formula & space group & system & theory & change in volume [%] \\
\hline
ordered Ga$_{0.5}$Al$_{0.5}$As$_{0.5}$Sb$_{0.5}$ & R3m & external pressure of 2 GPa & PBE & -3.288 \\
Ge$_{4}$Si$_{5}$C$_{3}$ & P3m1 & external pressure of 4 GPa & r2SCAN+D3(BJ) & -3.713 \\